| Formula | System | Functional | Remark | Vertical level above valence band of 4H-SiC (charge +1 to 0) [eV] | Relaxation energy after the vertical transition (charge +1 to 0) [eV] | Vertical level above valence band of 4H-SiC (charge 0 to +1) [eV] | Relaxation energy after the vertical transition (charge 0 to +1) [eV] | Mass-weighted displacement ΔQ between the charge states (+1/0) [amu^½ Å] |
|---|---|---|---|---|---|---|---|---|
| a C vacancy near the interface of nitrided SiO2 on the polar faces of 4H-SiC | 5.8 Å into the 4H-SiC from interface 2, the C face, (000-1), of 4H-SiC against nitrided SiO2, at a site bonded to 4 Si | HSE06 | one site in one model; this method missed its lab check | 2.32 | 0.68 | 0.93 | 0.72 | 2.2 |